Electrons in CdZnO2 (P-4m2) was studied in r2SCAN + SOC (remark: The undoped crystal's own electrons and holes change the coefficient by 10 μV/K or more up to 10¹⁸ per cm³ at 600 K and up to 10¹⁹ at 900 K, and the second set's often at heavier doping and lower temperature too. Those values hang on the gap, and on giving electrons and holes the same relaxation time. r2SCAN usually makes a gap too narrow. HSE06 gives these bands a gap of 1.44 eV), where its Seebeck coefficient at room temperature and a carrier concentration of 1e+18 cm⁻³ equals -204 μV/K, its Seebeck coefficient at room temperature and a carrier concentration of 1e+19 cm⁻³ equals -73 μV/K and its Seebeck coefficient at room temperature and a carrier concentration of 1e+20 cm⁻³ equals -26 μV/K.

Hole-type charge carriers in brannerite-type zinc metavanadate (C2/m, #12) was studied in HSE06 + SOC, where its Seebeck coefficient at room temperature and a carrier concentration of 1e+18 cm⁻³ equals 621 μV/K, its Seebeck coefficient at room temperature and a carrier concentration of 1e+19 cm⁻³ equals 423 μV/K, its Seebeck coefficient at room temperature and a carrier concentration of 1e+20 cm⁻³ equals 232 μV/K and its Seebeck coefficient at room temperature and a carrier concentration of 1e+21 cm⁻³ equals 81 μV/K.

Hole-type charge carriers in Li(NH3)B3H8 (Cc, #9) was studied in HSE06 + SOC (remark: The holes are so heavy that they may hop rather than move in bands, which the calculation assumes), where its Seebeck coefficient at room temperature and a carrier concentration of 1e+18 cm⁻³ equals 760 μV/K, its Seebeck coefficient at room temperature and a carrier concentration of 1e+19 cm⁻³ equals 562 μV/K, its Seebeck coefficient at room temperature and a carrier concentration of 1e+20 cm⁻³ equals 363 μV/K and its Seebeck coefficient at room temperature and a carrier concentration of 1e+21 cm⁻³ equals 163 μV/K.

Hole-type charge carriers in glycine sodium nitrate (Na(C2H5O2N)(NO3)) (Cc, #9) was studied in r2SCAN + SOC, where its Seebeck coefficient at room temperature and a carrier concentration of 1e+18 cm⁻³ equals 686 μV/K, its Seebeck coefficient at room temperature and a carrier concentration of 1e+19 cm⁻³ equals 488 μV/K, its Seebeck coefficient at room temperature and a carrier concentration of 1e+20 cm⁻³ equals 289 μV/K and its Seebeck coefficient at room temperature and a carrier concentration of 1e+21 cm⁻³ equals 92 μV/K.

Within r2SCAN + SOC, hole-type charge carriers in Bi4V2O11 (P-1, #2) is found to have a Seebeck coefficient at room temperature and a carrier concentration of 1e+18 cm⁻³ of 661 μV/K, a Seebeck coefficient at room temperature and a carrier concentration of 1e+19 cm⁻³ of 463 μV/K, a Seebeck coefficient at room temperature and a carrier concentration of 1e+20 cm⁻³ of 269 μV/K and a Seebeck coefficient at room temperature and a carrier concentration of 1e+21 cm⁻³ of 102 μV/K.

Within r2SCAN + SOC, hole-type charge carriers in BaAu2GeSeS3 (P1, #1) (remark: The undoped crystal's own electrons and holes change the coefficient by 10 μV/K or more up to 10¹⁸ per cm³ at 900 K, and the second set's often at heavier doping and lower temperature too. Those values hang on the gap, and on giving electrons and holes the same relaxation time. r2SCAN usually makes a gap too narrow. HSE06 gives these bands a gap of 1.44 eV) is found to have a Seebeck coefficient at room temperature and a carrier concentration of 1e+18 cm⁻³ of 438 μV/K, a Seebeck coefficient at room temperature and a carrier concentration of 1e+19 cm⁻³ of 244 μV/K, a Seebeck coefficient at room temperature and a carrier concentration of 1e+20 cm⁻³ of 83 μV/K and a Seebeck coefficient at room temperature and a carrier concentration of 1e+21 cm⁻³ of 17 μV/K.

Electron transport in Zr2Pd2InSb (I-42d, #122) was studied in HSE06 + SOC, where its Seebeck coefficient at room temperature and a carrier concentration of 1e+18 cm⁻³ equals -539 μV/K, its Seebeck coefficient at room temperature and a carrier concentration of 1e+19 cm⁻³ equals -343 μV/K, its Seebeck coefficient at room temperature and a carrier concentration of 1e+20 cm⁻³ equals -160 μV/K and its Seebeck coefficient at room temperature and a carrier concentration of 1e+21 cm⁻³ equals -37 μV/K.

Within r2SCAN + SOC, electron transport in AgCuInGaTe4 (I-4, #82) (remark: The undoped crystal's own electrons and holes change the coefficient by 10 μV/K or more up to 10¹⁸ per cm³ at 900 K, and the second set's often at heavier doping and lower temperature too. Those values hang on the gap, and on giving electrons and holes the same relaxation time. r2SCAN usually makes a gap too narrow. HSE06 gives these bands a gap of 0.90 eV) is found to have a Seebeck coefficient at room temperature and a carrier concentration of 1e+18 cm⁻³ of -156 μV/K, a Seebeck coefficient at room temperature and a carrier concentration of 1e+19 cm⁻³ of -53 μV/K and a Seebeck coefficient at room temperature and a carrier concentration of 1e+20 cm⁻³ of -52 μV/K.

Hole-type charge carriers in lanthanum orthophosphate (LaPO4) (P6222, #180) was studied in r2SCAN + SOC (remark: The holes are so heavy that they may hop rather than move in bands, which the calculation assumes), where its Seebeck coefficient at room temperature and a carrier concentration of 1e+18 cm⁻³ equals 706 μV/K, its Seebeck coefficient at room temperature and a carrier concentration of 1e+19 cm⁻³ equals 508 μV/K, its Seebeck coefficient at room temperature and a carrier concentration of 1e+20 cm⁻³ equals 315 μV/K and its Seebeck coefficient at room temperature and a carrier concentration of 1e+21 cm⁻³ equals 140 μV/K.

Within r2SCAN + SOC, electron transport in MgB2C2 (Cmce, #64) (remark: The undoped crystal's own electrons and holes change the coefficient by 10 μV/K or more up to 10¹⁸ per cm³ at 900 K, and the second set's often at heavier doping and lower temperature too. Those values hang on the gap, and on giving electrons and holes the same relaxation time. r2SCAN usually makes a gap too narrow. HSE06 gives these bands a gap of 1.85 eV) is found to have a Seebeck coefficient at room temperature and a carrier concentration of 1e+18 cm⁻³ of -542 μV/K, a Seebeck coefficient at room temperature and a carrier concentration of 1e+19 cm⁻³ of -345 μV/K, a Seebeck coefficient at room temperature and a carrier concentration of 1e+20 cm⁻³ of -165 μV/K and a Seebeck coefficient at room temperature and a carrier concentration of 1e+21 cm⁻³ of -77 μV/K.

Electron transport in gallium(II) telluride (GaTe) (R3m, #160) was studied in HSE06 + SOC, where its Seebeck coefficient at room temperature and a carrier concentration of 1e+18 cm⁻³ equals -435 μV/K, its Seebeck coefficient at room temperature and a carrier concentration of 1e+19 cm⁻³ equals -242 μV/K, its Seebeck coefficient at room temperature and a carrier concentration of 1e+20 cm⁻³ equals -84 μV/K and its Seebeck coefficient at room temperature and a carrier concentration of 1e+21 cm⁻³ equals -31 μV/K.

Within r2SCAN + SOC, hole-type charge carriers in Cd2TeS (P-4m2, #115) (remark: The undoped crystal's own electrons and holes change the coefficient by 10 μV/K or more up to 10¹⁸ per cm³ at 900 K, and the second set's often at heavier doping and lower temperature too. Those values hang on the gap, and on giving electrons and holes the same relaxation time. r2SCAN usually makes a gap too narrow. HSE06 gives these bands a gap of 1.15 eV) is found to have a Seebeck coefficient at room temperature and a carrier concentration of 1e+18 cm⁻³ of 379 μV/K, a Seebeck coefficient at room temperature and a carrier concentration of 1e+19 cm⁻³ of 202 μV/K, a Seebeck coefficient at room temperature and a carrier concentration of 1e+20 cm⁻³ of 102 μV/K and a Seebeck coefficient at room temperature and a carrier concentration of 1e+21 cm⁻³ of 58 μV/K.

Within r2SCAN + SOC, hole-type charge carriers in Ag3CuIn4Te8 (P-4, #81) (remark: The undoped crystal's own electrons and holes change the coefficient by 10 μV/K or more up to 10¹⁸ per cm³ at 600 K and up to 10¹⁹ at 900 K, and the second set's often at heavier doping and lower temperature too. Those values, of which some even have their sign reversed, hang on the gap, and on giving electrons and holes the same relaxation time. r2SCAN usually makes a gap too narrow. HSE06 gives these bands a gap of 0.77 eV) is found to have a Seebeck coefficient at room temperature and a carrier concentration of 1e+18 cm⁻³ of 453 μV/K, a Seebeck coefficient at room temperature and a carrier concentration of 1e+19 cm⁻³ of 261 μV/K, a Seebeck coefficient at room temperature and a carrier concentration of 1e+20 cm⁻³ of 101 μV/K and a Seebeck coefficient at room temperature and a carrier concentration of 1e+21 cm⁻³ of 29 μV/K.

Within HSE06 + SOC, electron transport in ZnSnSbAs (Cc, #9) is found to have a Seebeck coefficient at room temperature and a carrier concentration of 1e+18 cm⁻³ of -116 μV/K, a Seebeck coefficient at room temperature and a carrier concentration of 1e+19 cm⁻³ of -73 μV/K and a Seebeck coefficient at room temperature and a carrier concentration of 1e+20 cm⁻³ of -65 μV/K.

Within r2SCAN + SOC, hole-type charge carriers in MgHgCd2S4 (I-42m, #121) is found to have a Seebeck coefficient at room temperature and a carrier concentration of 1e+18 cm⁻³ of 613 μV/K, a Seebeck coefficient at room temperature and a carrier concentration of 1e+19 cm⁻³ of 417 μV/K, a Seebeck coefficient at room temperature and a carrier concentration of 1e+20 cm⁻³ of 230 μV/K and a Seebeck coefficient at room temperature and a carrier concentration of 1e+21 cm⁻³ of 80 μV/K.

Holes in CaZnSn (P63mc) was studied in r2SCAN + SOC (remark: The undoped crystal's own electrons and holes change the coefficient by 10 μV/K or more up to 10²⁰ per cm³ at 300 K, up to 10²⁰ at 600 K and up to 10²⁰ at 900 K, and the second set's often at heavier doping and lower temperature too. Those values, of which some even have their sign reversed, hang on the overlap, and on giving electrons and holes the same relaxation time. r2SCAN can close a real gap), where its Seebeck coefficient at room temperature and a carrier concentration of 1e+18 cm⁻³ equals -17 μV/K, its Seebeck coefficient at room temperature and a carrier concentration of 1e+19 cm⁻³ equals -16 μV/K, its Seebeck coefficient at room temperature and a carrier concentration of 1e+20 cm⁻³ equals -14 μV/K and its Seebeck coefficient at room temperature and a carrier concentration of 1e+21 cm⁻³ equals 16 μV/K.

Within HSE06 + SOC, hole-type charge carriers in CuMg2AlSe4 (I-42m, #121) is found to have a Seebeck coefficient at room temperature and a carrier concentration of 1e+18 cm⁻³ of 572 μV/K, a Seebeck coefficient at room temperature and a carrier concentration of 1e+19 cm⁻³ of 377 μV/K, a Seebeck coefficient at room temperature and a carrier concentration of 1e+20 cm⁻³ of 208 μV/K and a Seebeck coefficient at room temperature and a carrier concentration of 1e+21 cm⁻³ of 97 μV/K.

Electron transport in Ca2MgBiN (P4/mmm, #123) was studied in HSE06 + SOC, where its Seebeck coefficient at room temperature and a carrier concentration of 1e+18 cm⁻³ equals 22 μV/K, its Seebeck coefficient at room temperature and a carrier concentration of 1e+19 cm⁻³ equals 6 μV/K and its Seebeck coefficient at room temperature and a carrier concentration of 1e+20 cm⁻³ equals -28 μV/K.

Hole-type charge carriers in SrAg2F8 (I422, #97) was studied in HSE06 + SOC, where its Seebeck coefficient at room temperature and a carrier concentration of 1e+18 cm⁻³ equals 669 μV/K, its Seebeck coefficient at room temperature and a carrier concentration of 1e+19 cm⁻³ equals 471 μV/K, its Seebeck coefficient at room temperature and a carrier concentration of 1e+20 cm⁻³ equals 278 μV/K and its Seebeck coefficient at room temperature and a carrier concentration of 1e+21 cm⁻³ equals 117 μV/K.

Within HSE06 + SOC, electrons in PdSO3 (P21/m) is found to have a Seebeck coefficient at room temperature and a carrier concentration of 1e+18 cm⁻³ of -539 μV/K, a Seebeck coefficient at room temperature and a carrier concentration of 1e+19 cm⁻³ of -341 μV/K, a Seebeck coefficient at room temperature and a carrier concentration of 1e+20 cm⁻³ of -151 μV/K and a Seebeck coefficient at room temperature and a carrier concentration of 1e+21 cm⁻³ of -30 μV/K.

Within HSE06 + SOC, electron transport in Li4P4O8N4H4·4H2O (P-1, #2) is found to have a Seebeck coefficient at room temperature and a carrier concentration of 1e+18 cm⁻³ of -426 μV/K, a Seebeck coefficient at room temperature and a carrier concentration of 1e+19 cm⁻³ of -234 μV/K and a Seebeck coefficient at room temperature and a carrier concentration of 1e+20 cm⁻³ of -79 μV/K.

Electrons in Ag2ScInO4 (P-3m1) was studied in HSE06 + SOC, where its Seebeck coefficient at room temperature and a carrier concentration of 1e+18 cm⁻³ equals -380 μV/K, its Seebeck coefficient at room temperature and a carrier concentration of 1e+19 cm⁻³ equals -192 μV/K and its Seebeck coefficient at room temperature and a carrier concentration of 1e+20 cm⁻³ equals -58 μV/K.

Within r2SCAN + SOC, electron transport in cadmium borohydride (Cd(BH4)2) (P42nm, #102) is found to have a Seebeck coefficient at room temperature and a carrier concentration of 1e+18 cm⁻³ of -383 μV/K, a Seebeck coefficient at room temperature and a carrier concentration of 1e+19 cm⁻³ of -195 μV/K and a Seebeck coefficient at room temperature and a carrier concentration of 1e+20 cm⁻³ of -65 μV/K.

Holes in LiSi (I41/a) was studied in HSE06 + SOC, where its Seebeck coefficient at room temperature and a carrier concentration of 1e+18 cm⁻³ equals 340 μV/K, its Seebeck coefficient at room temperature and a carrier concentration of 1e+19 cm⁻³ equals 191 μV/K, its Seebeck coefficient at room temperature and a carrier concentration of 1e+20 cm⁻³ equals 118 μV/K and its Seebeck coefficient at room temperature and a carrier concentration of 1e+21 cm⁻³ equals 37 μV/K.